HSE06 predicts that ordered PbS₀.₄Se₀.₄Te₀.₂ (C2/m, #12) (remark: doubtful: it includes the strain energy of another functional's geometry) has a formation energy from the elements of -0.55 eV per atom.
HSE06 predicts that ordered Hf₀.₂Ti₀.₈C (R3̄m, #166) (remark: doubtful: it includes the strain energy of another functional's geometry) has a formation energy from the elements of -1.00 eV per atom.
r2SCAN+D3(BJ) predicts that Mo₃VS₇Te (P3m1, #156) has a formation energy from the elements of -0.94 eV per atom.
PET-MAD-S 1.6 (machine-learned potential) gives SnSrNa₂Se₄ (I4̄2m, #121) a formation energy from the elements of -1.27 eV per atom.
LDA gives Cu₃PbTe₂Se₂ (Fmm2, #42) (remark: doubtful: it includes the strain energy of another functional's geometry) a formation energy from the elements of -0.11 eV per atom.
vdW-DF-cx gives Mg3Pd4Sn2 (P-3m1) (remark: doubtful: it includes the strain energy of another functional's geometry) a formation energy from the elements of -0.61 eV per atom.
PET-OMat-S (machine-learned potential) gives Re₄Cr₃ (I4/mmm, #139) a formation energy from the elements of 0.08 eV per atom.
HSE06 predicts that RhTa (P2₁/m, #11) has a formation energy from the elements of -0.64 eV per atom.
rev-vdW-DF2 predicts that TiMoSSe₃ (Pm, #6) has a formation energy from the elements of -0.87 eV per atom.
N12 gives Ti3TaC2N2 (R-3m) a formation energy from the elements of -1.22 eV per atom.
r2SCAN predicts that Cu₅S (C2/m, #12) has a formation energy from the elements of 0.08 eV per atom.
vdW-DF2 gives Ni₂Pd₃PtSi₃ (Amm2, #38) (remark: doubtful: it includes the strain energy of another functional's geometry) a formation energy from the elements of -0.31 eV per atom.